rev-vdW-DF2 predicts that the band of the symmetric Mo-C stretch of CH2 bonded to C and two Mo (mixed with the skeletal bend at CH2 bonded to C and three Mo; one mode per cell) at the reacting site after the step Et* → CH2=CH2* + H* (earlier: Et is adsorbed alone) on Mo(110) (clean) (slab model with a cell area of 1.1 nm²) (remark: not checked against measurements; the product may have lower forms) has an IR band intensity per simulation cell (electric field along the surface normal) of 0.0 km/mol. r2SCAN+rVV10 gives the reaction CoCp(CO)2 → Co(C5H5)(CO)* + CO* (dissociative adsorption) on uncovered Nb(110) surface (1.23 nm² simulation cell) a transition-state Bader charge of the reacting Co atom of 0.28 e and a transition-state Bader charge of the reacting C atom of -0.18 e. HSE06 on r2SCAN geometries predicts that an O atom (bonded to 2 In and 2 Zn; 3.60 Å from the defect) at an O vacancy (charge 0; the missing O was bonded to 1 In and 2 Zn; nearest metals Zn at 1.7 Å, In at 1.8 Å, Zn at 2.3 Å, Zn at 3.4 Å and Zn at 3.5 Å) in non-crystalline In-Zn oxide of metal composition In:Zn = 1:1 (remark: such values missed their lab check; a learned potential made the glass; the structure isn't a minimum in HSE06) has a ¹⁷O quadrupolar coupling constant C_Q of -1.74 MHz. DD-r2SCAN gives Mg on Si's site next to a vacancy of O in α-quartz SiO2 (P3221) (net spin 1 μB at charge +1 and 0 μB at charge 0) (remark: such values missed their lab check) a full width at half maximum of the emission band at 0 K for electron capture at charge +1 of 0.73 eV and a spectral width of the emission at T = 0 K (h⁺ capture, initial q = 0) of 0.67 eV.